{"compound": "a-InGaZnO4 cooled at a rate of 270 × 10¹² K/s", "system": "Ga atom (bonded to 4 O at 1.82 to 1.89 Å), defect-free, quenched sample 2", "method": "LAK on r²SCAN geometries", "remark": "such values missed their lab check; a learned potential made the glass", "quadrupole coupling C_Q of ⁷¹Ga [MHz]": 15.0}